{"formula": "monoclinic Cs2TlCu2Cl6", "sg": "#12", "xc": "r²SCAN+U+rVV10", "states at the Fermi level per eV per atom of its element (Tl 6s)": 0.87, "states at the Fermi level per eV per atom of its element (Tl 6p)": 0.007, "states at the Fermi level per eV per atom of its element (Cu 3d)": 0.24, "states at the Fermi level per eV per atom of its element (Cl 3p)": 0.22}